{"formula": "vanadium diselenide", "case": "2D slab, ε_biax = +0.8% in plane", "xc": "DFT (PBEsol)", "remark": "not the ground state", "average nearest-neighbor distance ⟨dNN⟩ [angstrom]": 2.462, "thickness between the outermost atoms [angstrom]": 3.137, "shortest V–neighbor distance in the first coordination shell [angstrom]": 2.462, "longest V bond length in the first coordination shell [angstrom]": 2.462}
{"formula": "rocksalt tin monosulfide", "case": "in the SnSe lattice", "xc": "DFT-LDA", "average nearest-neighbor distance ⟨dNN⟩ [angstrom]": 2.944, "mean bond length between the S site and its 6 nearest neighbours [angstrom]": 2.944}
{"formula": "V3ZrSi8", "sg": "C222, No. 21", "case": "in the ZrTi3Si8 lattice", "xc": "DFT (PBEsol)", "average nearest-neighbor distance ⟨dNN⟩ [angstrom]": 2.554, "d_avg (V site to first-shell neighbours) [angstrom]": 2.804}
{"formula": "potassium zirconate", "sg": "Pnma, No. 62", "case": "applied [001]–[010] shear of +2.25%", "xc": "r2SCAN meta-GGA", "average nearest-neighbor distance ⟨dNN⟩ [angstrom]": 2.219, "shortest O–neighbor distance in the first coordination shell [angstrom]": 1.909, "longest O bond length in the first coordination shell [angstrom]": 2.109}
{"formula": "SnGeSeTe", "sg": "Pm, No. 6", "case": "applied [100]–[010] shear of +5.4%", "xc": "r2SCAN+rVV10", "average nearest-neighbor distance ⟨dNN⟩ [angstrom]": 2.667, "shortest Ge–neighbor distance in the first coordination shell [angstrom]": 2.528, "longest Ge bond length in the first coordination shell [angstrom]": 2.778}
{"formula": "Nb6AsP5", "sg": "C2", "case": "+3% uniaxial strain along [100], other dimensions held", "xc": "DFT (PBE)", "average nearest-neighbor distance ⟨dNN⟩ [angstrom]": 2.545, "shortest As–neighbor distance in the first coordination shell [angstrom]": 2.607, "longest As bond length in the first coordination shell [angstrom]": 2.637}
{"formula": "Sn2SSe", "sg": "R-3m, No. 166", "case": "in the Ge2SSe lattice", "xc": "DFT (PBE)", "average nearest-neighbor distance ⟨dNN⟩ [angstrom]": 2.749, "mean bond length between the Sn site and its 6 nearest neighbours [angstrom]": 2.771}
{"formula": "AlIn3P4", "sg": "P-43m, No. 215", "case": "under biaxial strain of +2.4% in the (001) plane, other dimensions fixed", "xc": "r2SCAN meta-GGA", "average nearest-neighbor distance ⟨dNN⟩ [angstrom]": 2.493, "shortest P–neighbor distance in the first coordination shell [angstrom]": 2.434, "longest P bond length in the first coordination shell [angstrom]": 2.591}
{"formula": "Ti2CN", "sg": "P-3m1, No. 164", "case": "uniaxial ε_[0001] = +2.25%, ε⊥ = 0", "xc": "DFT (PBE)", "average nearest-neighbor distance ⟨dNN⟩ [angstrom]": 2.163, "shortest N–neighbor distance in the first coordination shell [angstrom]": 2.182, "longest N bond length in the first coordination shell [angstrom]": 2.182}
{"formula": "NbTaMo2O8", "sg": "Cmm2, No. 35", "case": "under biaxial strain of -4.5% in the (001) plane, other dimensions fixed", "xc": "DFT-LDA", "average nearest-neighbor distance ⟨dNN⟩ [angstrom]": 1.908, "shortest O–neighbor distance in the first coordination shell [angstrom]": 1.858, "longest O bond length in the first coordination shell [angstrom]": 2.024}
{"formula": "Sc2GeSiO7", "sg": "Cm", "case": "+2.4% biaxial strain in the (010) plane, other dimensions held", "xc": "DFT (PBE)", "average nearest-neighbor distance ⟨dNN⟩ [angstrom]": 1.783, "shortest Si–neighbor distance in the first coordination shell [angstrom]": 1.634, "longest Si bond length in the first coordination shell [angstrom]": 1.682}
{"formula": "PtNiAgCu5", "sg": "Pmm2", "case": "+1.5% uniaxial strain along [001], other dimensions held", "xc": "DFT (PBEsol)", "average nearest-neighbor distance ⟨dNN⟩ [angstrom]": 2.534, "shortest Ag–neighbor distance in the first coordination shell [angstrom]": 2.591, "longest Ag bond length in the first coordination shell [angstrom]": 2.764}
{"formula": "Ge2As2Te5", "sg": "P-3m1, No. 164", "case": "under biaxial strain of +2.4% in the (0001) plane, other dimensions fixed", "xc": "rVV10", "average nearest-neighbor distance ⟨dNN⟩ [angstrom]": 2.999, "shortest Te–neighbor distance in the first coordination shell [angstrom]": 2.926, "longest Te bond length in the first coordination shell [angstrom]": 3.135}
{"formula": "Cd3PbSe2Te2", "sg": "Pm, No. 6", "case": "under biaxial strain of -2.4% in the (010) plane, other dimensions fixed", "xc": "DFT (PBE)", "average nearest-neighbor distance ⟨dNN⟩ [angstrom]": 2.739, "shortest Te–neighbor distance in the first coordination shell [angstrom]": 2.782, "longest Te bond length in the first coordination shell [angstrom]": 3.103}
{"formula": "H2O", "sg": "P42nm", "case": "+3.6% uniaxial strain along [001], other dimensions held", "xc": "r2SCAN+D3(BJ)", "average nearest-neighbor distance ⟨dNN⟩ [angstrom]": 0.983, "shortest H–neighbor distance in the first coordination shell [angstrom]": 0.983, "longest H bond length in the first coordination shell [angstrom]": 0.983}
{"formula": "MoHfN2", "sg": "Imm2, No. 44", "case": "uniaxial ε_[100] = -1.5%, ε⊥ = 0", "xc": "DFT (PBE)", "average nearest-neighbor distance ⟨dNN⟩ [angstrom]": 2.201, "shortest N–neighbor distance in the first coordination shell [angstrom]": 2.185, "longest N bond length in the first coordination shell [angstrom]": 2.278}
{"formula": "WNbSe2Te2", "sg": "P3m1, No. 156", "case": "under biaxial strain of -3% in the (0001) plane, other dimensions fixed", "xc": "PBE+D3(BJ)", "average nearest-neighbor distance ⟨dNN⟩ [angstrom]": 2.609, "shortest Nb–neighbor distance in the first coordination shell [angstrom]": 2.558, "longest Nb bond length in the first coordination shell [angstrom]": 2.762}
{"formula": "tin selenide", "case": "2D slab, ε_biax = +4.8% in plane", "xc": "DFT (PBE)", "average nearest-neighbor distance ⟨dNN⟩ [angstrom]": 2.708, "thickness between the outermost atoms [angstrom]": 2.738, "shortest Sn–neighbor distance in the first coordination shell [angstrom]": 2.708, "longest Sn bond length in the first coordination shell [angstrom]": 3.553}
{"formula": "RuNiGeSi", "sg": "P4mm", "case": "on the lattice of RuPtGeSi", "xc": "DFT (PBE)", "average nearest-neighbor distance ⟨dNN⟩ [angstrom]": 2.569, "mean bond length between the Ni site and its 13 nearest neighbours [angstrom]": 2.798}
{"formula": "Ge4P2BrCl", "case": "sheet, +6% uniaxial strain in its plane, at right angles to a shortest lattice vector, other dimensions held", "xc": "DFT (PBEsol)", "average nearest-neighbor distance ⟨dNN⟩ [angstrom]": 2.464, "thickness between the outermost atoms [angstrom]": 8.227, "shortest P–neighbor distance in the first coordination shell [angstrom]": 2.404, "longest P bond length in the first coordination shell [angstrom]": 2.469}
{"formula": "GaInN2", "sg": "P-4m2, No. 115", "case": "applied [110]–[001] shear of +5.4%", "xc": "DFT (PBEsol)", "average nearest-neighbor distance ⟨dNN⟩ [angstrom]": 2.005, "shortest Ga–neighbor distance in the first coordination shell [angstrom]": 1.963, "longest Ga bond length in the first coordination shell [angstrom]": 1.984}
{"formula": "InAl2GaO6", "sg": "Cm, No. 8", "case": "under biaxial strain of +2% in the (001) plane, other dimensions fixed", "xc": "DFT (PBE)", "average nearest-neighbor distance ⟨dNN⟩ [angstrom]": 1.906, "shortest Al–neighbor distance in the first coordination shell [angstrom]": 1.807, "longest Al bond length in the first coordination shell [angstrom]": 2.131}
{"formula": "nitinol", "sg": "Pm-3m, No. 221", "case": "in the TiPt lattice", "xc": "DFT (PBE)", "average nearest-neighbor distance ⟨dNN⟩ [angstrom]": 2.752, "mean bond length between the Ni site and its 8 nearest neighbours [angstrom]": 2.752}
{"formula": "tungsten phosphide", "sg": "I41md, No. 109", "case": "uniaxial ε_[100] = +3%, ε⊥ = 0", "xc": "DFT (PBEsol)", "average nearest-neighbor distance ⟨dNN⟩ [angstrom]": 2.476, "shortest W–neighbor distance in the first coordination shell [angstrom]": 2.474, "longest W bond length in the first coordination shell [angstrom]": 2.485}
{"formula": "Ag2SrAs2", "sg": "P4/nmm, No. 129", "case": "in the SrPt2As2 lattice", "xc": "DFT (PBEsol)", "average nearest-neighbor distance ⟨dNN⟩ [angstrom]": 2.654, "d_avg (Ag site to first-shell neighbours) [angstrom]": 2.545}
{"formula": "GaBi2ScO6", "sg": "R-3, No. 148", "case": "in the ScBi2AlO6 lattice", "xc": "DFT (PBEsol)", "average nearest-neighbor distance ⟨dNN⟩ [angstrom]": 2.054, "mean bond length between the Ga site and its 6 nearest neighbours [angstrom]": 1.962}
{"formula": "orthorhombic magnesium silicon nitride", "case": "applied [010]–[001] shear of +2.25%", "xc": "DFT-LDA", "average nearest-neighbor distance ⟨dNN⟩ [angstrom]": 1.816, "shortest N–neighbor distance in the first coordination shell [angstrom]": 1.724, "longest N bond length in the first coordination shell [angstrom]": 1.756}
{"formula": "Ru2NbTa", "sg": "P4/mmm, No. 123", "case": "under biaxial strain of +2.25% in the (001) plane, other dimensions fixed", "xc": "DFT (PBEsol)", "average nearest-neighbor distance ⟨dNN⟩ [angstrom]": 2.732, "shortest Ta–neighbor distance in the first coordination shell [angstrom]": 2.693, "longest Ta bond length in the first coordination shell [angstrom]": 2.693}
{"formula": "CoPS3", "sg": "C2", "xc": "rVV10", "remark": "not the ground state; doubtful", "average nearest-neighbor distance ⟨dNN⟩ [angstrom]": 2.158, "unit cell dimension c [angstrom]": 6.401, "mean bond length between the Co site and its 6 nearest neighbours [angstrom]": 2.356}
{"formula": "Sn2Au3Pd3", "sg": "R-3m, No. 166", "case": "in the Co3Au3Sn2 lattice", "xc": "r2SCAN meta-GGA", "average nearest-neighbor distance ⟨dNN⟩ [angstrom]": 2.633, "d_avg (Pd site to first-shell neighbours) [angstrom]": 2.780}
{"formula": "Ba4SbNbS8", "sg": "C2/m, No. 12", "case": "+2.4% strain applied along the [010] axis", "xc": "DFT (PBE)", "remark": "doubtful: the k-mesh, or the interpolation on it, may be too coarse", "average nearest-neighbor distance ⟨dNN⟩ [angstrom]": 2.686, "shortest Ba–neighbor distance in the first coordination shell [angstrom]": 3.000, "longest Ba bond length in the first coordination shell [angstrom]": 3.773}
{"formula": "AlGaMgO4", "sg": "Imma, No. 74", "case": "under biaxial strain of +3% in the (001) plane, other dimensions fixed", "xc": "DFT (PBEsol)", "average nearest-neighbor distance ⟨dNN⟩ [angstrom]": 1.970, "shortest Al–neighbor distance in the first coordination shell [angstrom]": 1.936, "longest Al bond length in the first coordination shell [angstrom]": 1.984}